{"formula": "HF/fluorinated Y₂O₃(111) (bixbyite, 4.1 HF per nm² adsorbed on a surface with 3.1 bridging F per nm²)", "case": "1.94 nm² supercell", "xc": "RPBE//r²SCAN+rVV10", "remark": "a rebuilt layer, which a real surface needn't reach", "shift of the vacuum level from the unmodified surface (against the potential deep in the slab) [eV]": -0.88}
{"formula": "GaN(10-10), with one OH on each top Ga and one H on each top N, after adsorbing 4.1 HCl per nm²", "case": "0.99 nm² cell", "xc": "HSE06//r²SCAN+rVV10", "remark": "a rebuilt layer, which a real surface needn't reach", "shift of the vacuum level from the unmodified surface (against the potential deep in the slab) [eV]": 1.36}